Computed values

We ran PBEsol on rhombohedral ordered GaP0.6As0.4 in R3m, no. 160 and found that its conduction-band effective mass is 0.09 m0.
When ψ-Au3In2 is calculated with r2SCAN (remark: doubtful: it includes the strain energy of another functional's geometry), the formation energy per atom is -0.21 eV atom⁻¹.